Computed values

InGaZnO4 (amorphous, quench rate = 3 K/ps), hydroxyl's O at an O vacancy holding two H (charge +2) by HSE06 on r2SCAN geometries (remark: such values missed their lab check; a learned potential made the glass; some sites include a lasting rearrangement of the glass) => 7-site mean of the magnitude of C_Q = eQV_zz/h for O-17 5.47 MHz, unsigned ¹⁷O QCC (C_Q), min. over 7 sites 4.24 MHz, largest absolute ¹⁷O NQCC (C_Q) of 7 oxygen sites 6.91 MHz, 1σ dispersion in the magnitude of C_Q (e²qQ/h) for ¹⁷O over 7 sites 0.83 MHz